Computed values

- amorphous 1:2:1 indium-gallium-zinc oxide, O atom (neighbours Ga at 1.86 Å (which has 5 O), Zn at 1.88 Å (4 O), In at 2.20 Å (5 O); 3.08 Å from the defect) at an O vacancy (charge 0; the missing O was bonded to 3 In; nearest metals In at 1.8 Å, In at 2.0 Å, In at 2.6 Å, Ga at 3.4 Å and Ga at 4.0 Å): LAK on r2SCAN geometries (remark: such values missed their lab check; a learned potential made the glass; includes a lasting rearrangement of the glass) ¹⁷O quadrupolar coupling constant C_Q 3.45 MHz, η (EFG) 0.89
- thermal ALD cycle RuCp(CO)2Et/purge/O2/purge for Ru growth on Ru(10-15), doses: 10 Pa for 2 s then 100 Pa for 10 s, with 5 s purges: a mean-field microkinetic model on optB88-vdW//rev-vdW-DF2 (worse than guessing on published processes) (remark: this model missed its lab check; every site acts as a step edge in the model; the precursor already loosens a ligand as it lands; the model has no sink for the precursor's carbon, so any that stays limits growth; saturation is unsure, as dense layers rebuild the surface) ALD window lower temperature limit, 50–400 °C scan 200 °C
- free-standing rutile (P42/mnm) TiO2(110) slab with 4 cation layers, 2×1 cell, with 2 × (O added as a peroxide) on each face per 38 Å² cell: HSE06 on r2SCAN+rVV10 geometries (remark: not checked against measurements) E_surf (mean of both faces, relative to the crystal and free O2 at 0 K) 1.50 J/m2, ΔE per O added as peroxide (from bare film + O2, ΔE < 0 favourable) 1.217 eV, absolute vacuum-level difference between the two surfaces 0.00 eV, ionisation potential shift relative to the clean slab (measured from the bulk valence band maximum, averaged over the two faces) 0.31 eV
- bare molybdenum(110), reaction MoCl5 → MoCl4* + Cl* at a full inhibitor layer of N,N-dimethylaniline (bound by PhNMe2 → C8H10N* + ½ H2; 2.0 per nm²), 1.54 nm² cell, gas at 10 Pa: transition-state theory on rev-vdW-DF2//r2SCAN+rVV10 (remark: not checked against measurements; the product can fall back, so it assumes a further step that takes 1 s; with estimated vibrations) common logarithm of the net per-site reaction rate in s⁻¹ at 250 °C, competition from other reactions ignored -0.5, common logarithm of the net per-site reaction rate in s⁻¹ at 400 °C, competition from other reactions ignored -0.4, common logarithm of the net per-site reaction rate in s⁻¹ at 550 °C, competition from other reactions ignored -0.8
- H-elimination step cyclo[C(CHCH3)CHCHCHCH]* → cyclo[C(CHCH2)CHCHCHCH]* + H* on a CoAl(110) slab with Al/Co termination: harmonic transition-state theory on optB88-vdW//rev-vdW-DF2 (remark: the same calculation in rev-vdW-DF2 missed its lab check on barriers) log10 of the forward rate coefficient in s⁻¹ at 200 °C 9.3, log10 of the forward rate coefficient in s⁻¹ at 300 °C 9.8, log10 of the forward rate coefficient in s⁻¹ at 400 °C 10.2, log10(k_rev/s⁻¹) at 300 °C, per site at unit coverages 5.3, log₁₀ of the surface reaction probability per collision from the gas phase at 300 °C 0.0
- gaseous SnH2(NHMe2), name: (dimethylamine)dihydridotin: binary-encounter-Bethe (BEB) theory on Hartree-Fock orbitals with an ωB97M-V threshold (remark: not checked against measurements) total cross section for ionization by electron impact at 8 eV 0.190 Å², total cross section for ionization by electron impact at 10 eV 1.12 Å², total cross section for ionization by electron impact at 12 eV 2.22 Å², total cross section for ionization by electron impact at 15 eV 3.84 Å², total cross section for ionization by electron impact at 20 eV 6.67 Å², total cross section for ionization by electron impact at 30 eV 10.5 Å²
- N_O defect in a-In-Ga-O (In/Ga = 3/1), mean over sites, Fermi level at the conduction band minimum, against ½N2 and ½O2: DD-PBE0 (remark: a learned potential made the glass; not checked against measurements, and a related check on crystals missed) formation energy at charge +1 5.37 eV, formation energy at charge -1 3.79 eV
- transition state of the first step in aqueous-phase Ta-O cleavage of the Ta2O5 model compound TaO(OH)2-OTaO(OH)2 by HF plus H3O⁺, 3 further explicit waters, etchant at 1 mol/L, its parts already together, a path on which the metal first binds the new group; at this point: Ta-F forms: ωB97M-V/SMD//B3LYP-D4 Ta-O Wiberg bond order (bond to the leaving group) 1, IAO charge on the central Ta atom 2.07 e, IAO-derived partial atomic charge on the O being displaced -0.78 e, forming-bond Ta–F Wiberg index 0.07
- amorphous InGaZnO4 of low density (5.53 g/cm³), O atom (bonded to 3 In at 2.06 to 2.20 Å), defect-free, quenched sample 1: r2SCAN with semicore states (remark: such values missed their lab check; a learned potential made the glass) ¹⁷O quadrupolar coupling constant C_Q -3.29 MHz
- gaseous MgCp, name: (cyclopentadienyl)magnesium: ωB97M-V without VV10//ωB97X-D3(BJ) (remark: not checked against measurements) static electronic polarizability (αxx + αyy + αzz)/3 14.6 Å3
- AlMe3 adsorbed on hydroxylated α-Al2O3(1-102), with 4.1 terminal OH and 4.1 bridging OH per nm², coverage 0.82 per nm², reacted: split into AlC2H6 (on Al and O) and CH3 (on Al), 1 Al-C bond opened: HSE06-D3//r2SCAN+rVV10 (remark: not checked against measurements; counts from the monomer, though the vapour can be largely dimers; other products may be lower) E_ads for reactive adsorption from the gas phase (negative if exothermic) -2.52 eV
- the gas-phase dissociation TaCl4(OH) → TaCl3(OH) + Cl: ωB97M-V//ωB97X-D3(BJ) (remark: not checked against measurements) bond dissociation energy at 0 K 3.74 eV
- reaction of H3O⁺(aq) with the GaP model cluster Ga(OH)2(H2O)-PH2 that hydrolyzes the Ga–P bond, 1 further explicit water, etchant at 1 mol/L, hydrolysis: ωB97M-V/C-PCM//B3LYP-D4 (remark: this method missed its lab check; includes the metal's uptake of water; the metal may hold too few waters; with so few waters the separated reactants lie too high, so the etchant seems too reactive) G(reactant complex) − G(separated reactants) at 25 °C -36.3 kJ mol⁻¹, relative Gibbs free energy of transition state 1 (H transfer, 25 °C, separated reactants = 0) 32.4 kJ mol⁻¹, ΔG of INT relative to isolated reactants at 25 °C (bond uncleaved, no new non-water ligand on the metal) -18.3 kJ mol⁻¹, ΔGPC relative to isolated reactants (T = 25 °C) -17.8 kJ mol⁻¹
- rutile TiO2 with 1 Zn for Ti and 2 Ta for Ti in 8 formula units, lowest arrangement found, stress-free, space group Immm, the ideal rutile cell's axes a ≤ b, single domain at 0 K and fixed strain: LDA (remark: the same calculation in r2SCAN+rVV10 missed its lab check; functionals disagree on whether it's polar; undoped rutile TiO2 comes out much too soft) relative permittivity εr in the c direction from the D–E chord between ±1 MV/cm 114, P_ind along c (E = 1 MV/cm) 10.05 μC cm⁻², stored energy density U under an electric field of 1 MV/cm along c 4.84 J/cm³
- the gas-phase reaction Ga(NEt2) → Ga + NEt2: PBE0-D3(BJ) (remark: not checked against measurements) bond dissociation enthalpy at 298 K 290.8 kJ mol⁻¹, ΔrS(298 K, 1 bar) 136 J/(mol K)
- amorphous ternary oxide containing gallium and zinc in a mole ratio of 5 to 1, Ga atom (bonded to 3 O and 1 H; to 4 O without the defect; 1.67 Å from the defect) at an O vacancy holding one H (charge +1; as H on metal; the missing O was bonded to 3 Ga; nearest metals Ga at 1.7 Å, Ga at 1.8 Å, Ga at 2.2 Å, Ga at 3.5 Å and Ga at 3.5 Å): r²SCAN (remark: such values missed their lab check; a learned potential made the glass) C_Q(⁷¹Ga) 27.1 MHz, η (EFG) 0.60
- GaF3(01-12) at its fivefold site, reaction Ga* + F* + Si(CH3)3(OCH3)(g) → Ga(OCH3)* + SiF(CH3)3(g) at a top Ga atom (originally bonded to 5 F), 2.01 nm² cell: r2SCAN+rVV10 (remark: not checked against measurements) reaction energy of the ligand uptake step -0.77 eV
- L12 HfIr3, r2SCAN structure: LAK ballistic conductance per unit area across the (001) plane 0.864 ×10¹⁵ S/m², ballistic conductance per unit area across the (110) plane 0.831 ×10¹⁵ S/m², ballistic conductance per unit area across the (111) plane 0.839 ×10¹⁵ S/m²
- amorphous Al2O3 on β-Ga2O3(-201), Al atom (bonded to 3 O at 1.79 to 1.86 Å and 1 Al at 2.63 Å; 1.6 Å from the defect's centre; 4.7 Å into the amorphous Al2O3 from the interface) at an O vacancy (charge 0; 5.4 Å into the amorphous Al2O3 from the interface) in a stack: PBEsol ΔSCF on HSE06 geometries (remark: atoms' shifts narrowly missed their lab check; one small model of the interface; the glass has partly ordered; the frozen core made Al's shifts 12% off in test molecules) Al 2p chemical shift from the average binding energy in the bulk-like region of the amorphous Al2O3 in the absence of the defect -1.02 eV, Al 2p initial-state shift with respect to the average binding energy in the interior of the amorphous Al2O3 without the defect -0.54 eV, Al 2p binding energy shift arising from final-state effects, relative to the average line inside the amorphous Al2O3 in the absence of the defect -0.48 eV
- isolated Sc⁰–Ni⁰ atom pair, lowest electronic state found, the interaction energy over the bare nuclei's repulsion: scalar-relativistic r2SCAN (remark: not checked against measurements) screening function at an interatomic distance of 1.1 Å 0.00444, screening function at an interatomic distance of 1.2 Å 0.00266, screening function at an interatomic distance of 1.3 Å 0.00147, screening function at an interatomic distance of 1.4 Å 0.000673, screening function at an interatomic distance of 1.5 Å 0.000153, screening function at an interatomic distance of 1.6 Å -0.000182
- surface reaction CHCCH(a) → CHC(a) + CH(a) over Si-terminated PtSi(011) (axes b < a < c): r2SCAN+rVV10//rev-vdW-DF2 (remark: not checked against measurements; the surface itself rearranges) reaction energy at infinite separation of the adsorbed species 1.74 eV
- TS1 for Si-O hydrolysis of SiF3-OSiH3 (SiO2 cluster model) in water, 3 further explicit waters, in pure water, associative path; at this point: Si-O forms: ωB97M-V/SMD//B3LYP-D4 Si-O Wiberg bond order (bond to the leaving group) 0.77, IAO charge on the central Si atom 2.08 e, IAO-derived partial atomic charge on the O being displaced -1.02 e, forming-bond Si–O Wiberg index 0.21
- hexagonal La2O3, N-N pair (N_O–N_O), in its lowest form at each charge: HSE06 (remark: the supercell may bias an open shell's anisotropy; not checked against measurements) formation energy change ΔE_form at the VBM for defect charge +3 and a -1.5% hydrostatic change in cell volume 171 meV, formation energy change ΔE_form at the VBM for defect charge +3 and a +1.5% hydrostatic change in cell volume -179 meV, E_form(ε_biax = -2%) − E_form(ε_biax = 0), (001) plane, q = +3, EF = EV 157 meV, E_form(ε_biax = +2%) − E_form(ε_biax = 0), (001) plane, q = +3, EF = EV 68 meV, change in defect formation energy at -1% strain under uniaxial stress along [100] for charge state +3, most favorable orientation, Fermi level at the VBM 44 meV, change in defect formation energy at +1% strain under uniaxial stress along [100] for charge state +3, most favorable orientation, Fermi level at the VBM -3 meV
- PCl3 on mono-H-terminated Si(100)-(2×1), both dimer atoms carrying one H each, coverage 0.85 per nm², reacted: split into PCl2 (on Si) and Cl (on Si), 1 P-Cl bond opened: rev-vdW-DF2//r2SCAN+rVV10 (remark: not checked against measurements; other products may be lower) E_ads for reactive adsorption from the gas phase (negative if exothermic) -0.94 eV